Computed values

A neutral N vacancy (next to 4 Ti and 2 Zr) in TiZrN2 [P4/mmm] (32-atom cell) was studied in PBEsol, where its mean outward relaxation of the nearest neighbours around the defect equals 0.120 Å and its maximum atomic displacement in the host lattice equals 0.157 Å. Within PBEsol, the point defect V_As⁰ in Al₂AsGa₂P₃ [Amm2, orthorhombic] (32-atom simulation cell) is found to have a mean outward relaxation of the nearest neighbours around the defect of -0.293 Å and a maximum atomic displacement in the host lattice of 0.304 Å. Within PBEsol, a neutral Ge-on-Si antisite (site 1 of 7) in GeSi7 [C2/m] (32-atom cell) is found to have a mean outward relaxation of the nearest neighbours around the defect of 0.034 Å and a maximum atomic displacement in the host lattice of 0.040 Å. Within PBEsol, a neutral Si vacancy in SiC [I4/mmm] (under +2% of biaxial strain in the (001) plane, 32-atom cell) is found to have a mean outward relaxation of the nearest neighbours around the defect of 0.098 Å and a maximum atomic displacement in the host lattice of 0.105 Å. Within PBEsol, the point defect Pt_Ag⁰ in Ag₃Pt [Pm3̄m, cubic] (32-atom simulation cell) is found to have a mean outward relaxation of the nearest neighbours around the defect of -0.015 Å and a maximum atomic displacement in the host lattice of 0.039 Å. The point defect Cu_W⁰ in Co₃CuTaW [R3m, rhombohedral] (24-atom simulation cell) was studied in LDA, where its mean outward relaxation of the nearest neighbours around the defect equals 0.000 Å and its maximum atomic displacement in the host lattice equals 0.163 Å. The point defect V_Ru⁰ in RuSc [R3̄m, rhombohedral] (+2% biaxial strain in the (111) plane, 32-atom supercell) was studied in PBEsol, where its mean outward relaxation of the nearest neighbours around the defect equals 0.008 Å and its maximum atomic displacement in the host lattice equals 0.022 Å. The point defect In_P⁰ in In₂PSb [P4̄m2, tetragonal] (32-atom simulation cell) was studied in LDA, where its mean outward relaxation of the nearest neighbours around the defect equals 0.159 Å and its maximum atomic displacement in the host lattice equals 0.205 Å. The point defect V_Hf⁰ (site 2 of 3) in CHf₂N [C2/m, monoclinic] (24-atom simulation cell) was studied in PBE, where its mean outward relaxation of the nearest neighbours around the defect equals 0.096 Å and its maximum atomic displacement in the host lattice equals 0.151 Å. The point defect C_Hg⁰ in C₂HgTi₂ [P4mm, tetragonal] (40-atom simulation cell) was studied in PBE, where its mean outward relaxation of the nearest neighbours around the defect equals -0.390 Å and its maximum atomic displacement in the host lattice equals 0.390 Å. The point defect Ti_Cd⁰ in CdMnO₆Ti₂ [Pc, monoclinic] (40-atom simulation cell) was studied in PBEsol (remark: not the ground state), where its mean outward relaxation of the nearest neighbours around the defect equals -0.200 Å and its maximum atomic displacement in the host lattice equals 0.374 Å. Within PBE, a neutral Si vacancy in SnSiO4 [P-421m] (24-atom cell) is found to have a mean outward relaxation of the nearest neighbours around the defect of 0.146 Å and a maximum atomic displacement in the host lattice of 0.204 Å.